Simulation summary

With HSE06 (partly with r2SCAN force constants) + T-matrix and Boltzmann transport, we obtain for Sc_Si in beta-silicon carbide (defect charge -1, carrier-phonon scattering not included) (remark: the same calculation in r2SCAN missed its lab check on dopants that give free carriers; the defect's scattering is probably a little low; may not be converged in the phonon mesh; from a small supercell, whose images affect the defect strongly) a phonon thermal conductivity at 300 K and a defect density of 1 × 10¹⁷ cm⁻³ of 539 W/mK, a lattice thermal conductivity κ_L (300 K, 1e18 defects/cm³) of 523 W/mK, a phonon thermal conductivity at 300 K and a defect density of 1 × 10¹⁹ cm⁻³ of 438 W/mK, a phononic thermal conductivity at 300 K with 1 × 10²⁰ defects per cubic centimeter of 263 W/mK and a lattice thermal conductivity (LTC) with 1 × 10^21 defects/cm^3 at T = 300 K of 117 W/mK.